Simulation summary

compound & space group & case & theory & E_vac − E_VBM [eV] \\
\hline
ordered In0.6Ga0.4As & I-4m2, no. 119 & (100) facet, 4.3 Å thick & DFT-LDA & 5.15 \\